First-principles data

We ran scalar-relativistic PBE0 on a neutral Kr atom interacting with a second neutral Kr atom in vacuum (lowest electronic state found, relative to the separated-atom limit) (remark: the same calculation in r2SCAN missed its lab check on noble gases' repulsion below 80 eV) and found that its pair potential V(r) at r = 1.3 Å is 64.36 eV, its pair potential V(r) at r = 1.4 Å is 47.31 eV, its pair potential V(r) at r = 1.5 Å is 35.53 eV, its pair potential V(r) at r = 1.6 Å is 27.03 eV, its pair potential V(r) at r = 1.8 Å is 15.13 eV and its pair potential V(r) at r = 2 Å is 8.382 eV.
We ran scalar-relativistic LDA on a free pair of neutral fluorine and neon atoms (lowest electronic state found, relative to the separated-atom limit) (remark: not checked against measurements) and found that its pair potential V(r) at r = 0.07 Å is 11647.1 eV, its pair potential V(r) at r = 0.1 Å is 6907.6 eV, its pair potential V(r) at r = 0.125 Å is 4840.8 eV, its pair potential V(r) at r = 0.15 Å is 3563.9 eV, its pair potential V(r) at r = 0.2 Å is 2149.8 eV and its pair potential V(r) at r = 0.25 Å is 1407.3 eV.
When a free pair of neutral arsenic and selenium atoms (lowest electronic state found, relative to the separated-atom limit) is calculated with scalar-relativistic PBE0 (remark: not checked against measurements), the pair potential V(r) at r = 0.25 Å is 11336.1 eV, the pair potential V(r) at r = 0.3 Å is 7345.5 eV, the pair potential V(r) at r = 0.35 Å is 4886.1 eV, the pair potential V(r) at r = 0.4 Å is 3412.5 eV, the pair potential V(r) at r = 0.45 Å is 2440.8 eV and the pair potential V(r) at r = 0.5 Å is 1775.9 eV.
We ran scalar-relativistic MP2 on a free pair of neutral boron and tungsten atoms (lowest electronic state found, relative to the separated-atom limit) (remark: not checked against measurements) and found that its pair potential V(r) at r = 0.45 Å is 789.8 eV, its pair potential V(r) at r = 0.5 Å is 574.8 eV and its pair potential V(r) at r = 0.6 Å is 322.0 eV.
When a free pair of neutral sulfur and titanium atoms (lowest electronic state found, relative to the separated-atom limit) is calculated with scalar-relativistic r²SCAN (remark: not checked against measurements), the pair potential V(r) at r = 0.15 Å is 12026.0 eV, the pair potential V(r) at r = 0.2 Å is 6899.0 eV, the pair potential V(r) at r = 0.25 Å is 4417.1 eV, the pair potential V(r) at r = 0.3 Å is 2967.2 eV, the pair potential V(r) at r = 0.35 Å is 2023.1 eV and the pair potential V(r) at r = 0.4 Å is 1426.6 eV.
When a free pair of neutral oxygen and krypton atoms (lowest electronic state found, relative to the separated-atom limit) is calculated with scalar-relativistic r²SCAN (remark: not checked against measurements), the pair potential V(r) at r = 0.45 Å is 825.3 eV, the pair potential V(r) at r = 0.5 Å is 612.6 eV, the pair potential V(r) at r = 0.6 Å is 357.5 eV, the pair potential V(r) at r = 0.7 Å is 214.6 eV, the pair potential V(r) at r = 0.8 Å is 126.8 eV and the pair potential V(r) at r = 0.9 Å is 73.87 eV.
We ran scalar-relativistic PBE0 on a free pair of neutral beryllium and zirconium atoms (lowest electronic state found, relative to the separated-atom limit) (remark: not checked against measurements) and found that its pair potential V(r) at r = 0.35 Å is 994.6 eV, its pair potential V(r) at r = 0.4 Å is 708.4 eV, its pair potential V(r) at r = 0.45 Å is 514.1 eV, its pair potential V(r) at r = 0.5 Å is 381.1 eV, its pair potential V(r) at r = 0.6 Å is 222.3 eV and its pair potential V(r) at r = 0.7 Å is 137.3 eV.
We ran scalar-relativistic CCSD(T) on a free pair of neutral phosphorus and strontium atoms (lowest electronic state found, relative to the separated-atom limit) (remark: not checked against measurements) and found that its pair potential V(r) at r = 1.1 Å is 81.41 eV, its pair potential V(r) at r = 1.2 Å is 53.90 eV, its pair potential V(r) at r = 1.3 Å is 35.83 eV, its pair potential V(r) at r = 1.4 Å is 24.07 eV, its pair potential V(r) at r = 1.5 Å is 16.39 eV and its pair potential V(r) at r = 1.6 Å is 11.31 eV.
When a free pair of neutral indium and rhenium atoms (lowest electronic state found, relative to the separated-atom limit) is calculated with scalar-relativistic CCSD(T) (remark: not checked against measurements; lacks spin-orbit coupling, which matters here), the pair potential V(r) at r = 1.8 Å is 9.971 eV, the pair potential V(r) at r = 2 Å is 3.651 eV, the pair potential V(r) at r = 2.2 Å is 1.031 eV and the pair potential V(r) at r = 2.4 Å is -0.184 eV.
We ran scalar-relativistic r²SCAN on an isolated pair of neutral V and Pb atoms (lowest electronic state found, relative to the separate atoms) (remark: not checked against measurements) and found that its pair potential V(r) at r = 0.7 Å is 776.9 eV, its pair potential V(r) at r = 0.8 Å is 464.8 eV and its pair potential V(r) at r = 0.9 Å is 291.9 eV.
When a free pair of neutral beryllium and tantalum atoms (lowest electronic state found, relative to the separated-atom limit) is calculated with scalar-relativistic Hartree-Fock (remark: not checked against measurements; lacks spin-orbit coupling, which matters here), the pair potential V(r) at r = 2.2 Å is -0.180 eV.
When a free pair of neutral calcium and technetium atoms (lowest electronic state found, relative to the separated-atom limit) is calculated with scalar-relativistic LDA (remark: not checked against measurements), the pair potential V(r) at r = 2 Å is -1.923 eV and the pair potential V(r) at r = 2.2 Å is -2.165 eV.